Computed values

MN15-L run on YAl [Pm-3m] finished: density of electronic states g(E) within roughly 0.4 eV on either side of the Fermi level = 0.339 states/eV per atom
PBEsol run on Mo3N6NbTi2 [R3, No. 146] finished: density of electronic states g(E) within roughly 0.4 eV on either side of the Fermi level = 0.341 states/eV per atom
HSE03 run on Nb10Mo [C2/m], neutral Nb vacancy (site 2 of 5), 33-atom cell finished: density of electronic states g(E) within roughly 0.4 eV on either side of the Fermi level = 1.114 states/eV per atom
HSE06 run on Ti4CuNi [P4/mmm] finished: density of electronic states g(E) within roughly 0.4 eV on either side of the Fermi level = 0.495 states/eV per atom
r²SCAN run on C4MoSi2Ta [P3m1, No. 156] finished: density of electronic states g(E) within roughly 0.4 eV on either side of the Fermi level = 0.372 states/eV per atom
optB86b-vdW run on TiSn3S5Se3 [P1] (remark: doubtful: the average over energy may be far from the value at the Fermi level itself, and can even change the other way) finished: density of electronic states g(E) within roughly 0.4 eV on either side of the Fermi level = 0.281 states/eV per atom
PBEsol run on HfMoNiTi [P4mm, No. 99], neutral Hf vacancy (VHf), 32-atom host supercell finished: density of electronic states g(E) within roughly 0.4 eV on either side of the Fermi level = 0.926 states/eV per atom
PBEsol run on Hf6N5 [C2/m, No. 12] finished: density of electronic states g(E) within roughly 0.4 eV on either side of the Fermi level = 0.337 states/eV per atom, arithmetic mean of the Voigt and Reuss shear moduli = 134.4 GPa, E_Hill = 341.7 GPa, ν_H = 0.272, v_L (polycrystal) = 5.556 km/s, aggregate shear-wave velocity V_S = 3.112 km/s
r2SCAN+rVV10 run on Ga8Ni6Zn [R-3, No. 148] finished: density of electronic states g(E) within roughly 0.4 eV on either side of the Fermi level = 0.316 states/eV per atom
r2SCAN+D3(BJ) run on 4H-NbSe2 [P-6m2] finished: density of electronic states g(E) within roughly 0.4 eV on either side of the Fermi level = 0.723 states/eV per atom
HSE06 run on Au2GaLaSi [P4/nmm, No. 129], neutral Ga-on-La antisite (GaLa), 40-atom host supercell finished: density of electronic states g(E) within roughly 0.4 eV on either side of the Fermi level = 0.323 states/eV per atom
mBEEF run on BiPd12Y3 [P4/mmm, No. 123] finished: density of electronic states g(E) within roughly 0.4 eV on either side of the Fermi level = 0.445 states/eV per atom
r²SCAN run on Heusler Co2FeGe [Fm-3m, No. 225] finished: density of electronic states g(E) within roughly 0.4 eV on either side of the Fermi level = 0.232 states/eV per atom, spin polarization ratio near the Fermi energy = 30.38 %, highest spin magnetic moment among all atomic sites = 3.143 μB
r2SCAN+SOC run on MoPRh [Pnma, No. 62], neutral Rh vacancy (VRh), 24-atom host supercell finished: density of electronic states g(E) within roughly 0.4 eV on either side of the Fermi level = 0.518 states/eV per atom
PBEsol run on CrIr3 [Pm-3m], Nb substituting for Ir, 16.7% Nb finished: density of electronic states g(E) within roughly 0.4 eV on either side of the Fermi level = 0.859 states/eV per atom, spin polarization ratio near the Fermi energy = 24.02 %, total spin moment per cell = 1.863 μB, highest spin magnetic moment among all atomic sites = 1.262 μB
HSE06 run on NTi2Zn [P63/mmc, No. 194], Zn-site Si (SiZn), 12.5% Si doping finished: density of electronic states g(E) within roughly 0.4 eV on either side of the Fermi level = 0.318 states/eV per atom
r²SCAN run on MgP3Rh4Y2 [C222, No. 21] finished: density of electronic states g(E) within roughly 0.4 eV on either side of the Fermi level = 0.413 states/eV per atom
PBEsol run on BiMg15 [P-6m2, No. 187] finished: density of electronic states g(E) within roughly 0.4 eV on either side of the Fermi level = 0.445 states/eV per atom
MS-PBEl run on YNiAl5 [P4/mmm] finished: density of electronic states g(E) within roughly 0.4 eV on either side of the Fermi level = 0.325 states/eV per atom
HSE06 run on Al6CuTa [P4/mmm, No. 123], Cu-site Mn (MnCu), site fraction 1/4 finished: density of electronic states g(E) within roughly 0.4 eV on either side of the Fermi level = 0.363 states/eV per atom
MVS run on CoMg3Rh3Ti [I212121, No. 24] finished: density of electronic states g(E) within roughly 0.4 eV on either side of the Fermi level = 0.608 states/eV per atom
HSE06 run on PtZn2Al [P63/mmc], neutral Al-on-Zn antisite, 32-atom cell finished: density of electronic states g(E) within roughly 0.4 eV on either side of the Fermi level = 0.178 states/eV per atom
GFN1-xTB (tight binding) run on WC-type SeZr, neutral interstitial H (H_i), 54-atom host supercell finished: density of electronic states g(E) within roughly 0.4 eV on either side of the Fermi level = 2.979 states/eV per atom
optPBE-vdW run on As4CuHf2 [P-4m2, No. 115] finished: density of electronic states g(E) within roughly 0.4 eV on either side of the Fermi level = 0.232 states/eV per atom
r2SCAN+SOC run on P4PdSr3 [Immm, No. 71], Sr-site Ba (BaSr) (8-fold site), site fraction 1/12 finished: density of electronic states g(E) within roughly 0.4 eV on either side of the Fermi level = 0.259 states/eV per atom
PBEsol run on Hf3N2Sc [P-3m1, No. 164] finished: density of electronic states g(E) within roughly 0.4 eV on either side of the Fermi level = 0.714 states/eV per atom
HSE06 run on CrB-type YSi [Cmcm] finished: density of electronic states g(E) within roughly 0.4 eV on either side of the Fermi level = 0.413 states/eV per atom
SOGGA run on AlCu4Ge3Sr2 [C222, No. 21] finished: density of electronic states g(E) within roughly 0.4 eV on either side of the Fermi level = 0.422 states/eV per atom
HSE12+SOC run on LuHf2In5 [Cmmm] finished: density of electronic states g(E) within roughly 0.4 eV on either side of the Fermi level = 0.455 states/eV per atom, E_mix (ref. Lu3In5 and Hf3In5, both Cmmm) = 71.00 meV/atom
BEEF-vdW run on Ge2Pd6Sb [P31m, No. 157], Sb-site Pb (PbSb), site fraction 1/6 finished: density of electronic states g(E) within roughly 0.4 eV on either side of the Fermi level = 0.222 states/eV per atom
PBEsol run on PuPt2 [Fd-3m], Co substituting for Pt, 1 in 16 (remark: doubtful) finished: density of electronic states g(E) within roughly 0.4 eV on either side of the Fermi level = 2.227 states/eV per atom, spin polarization ratio near the Fermi energy = 79.97 %, total spin moment per cell = 40.28 μB, highest spin magnetic moment among all atomic sites = 4.990 μB
r²SCAN run on Al9CuRh5 [R3, No. 146] finished: density of electronic states g(E) within roughly 0.4 eV on either side of the Fermi level = 0.412 states/eV per atom, E_mix (ref. Cu2Al3 and Rh2Al3, both P-3m1) = -42.42 meV/atom